monoclinic Pb2Ge2Se2STe3 (Cm) by DFT-LDA (remark: doubtful: the cell and its end members may not have kept one structure) -> enthalpy of mixing ΔH_mix from the Cm end members Pb2Ge2Se3Te3 and Pb2Ge2S3Te3 -4.531 meV atom⁻¹